First-principles data

r2SCAN+rVV10 gives SrN2H6Br2 (C2/m) an energy separation between the two highest valence bands of 0.20 eV. r2SCAN meta-GGA gives Cs3B12H12I (R-3m) an energy separation between the two highest valence bands of 0.00 eV.